According to one-shot HSE06 on r²SCAN+rVV10 orbitals and geometries, a slab model of the antipolar orthorhombic Pbca ZrO2 (100) surface (free-standing, 6 cation layers) (indexed on a 10.1 × 5.3 × 5.1 Å cell, at +3% biaxial strain, bare) (remark: not checked against measurements; it may have no barrier to the lower form; only metastable) has a surface energy per unit area (mean of both faces, relative to the equally strained crystal) of 1.56 J/m² and an energy difference ΔE relative to the undeformed monoclinic (P21/c) bulk crystal of 600.1 meV per cation.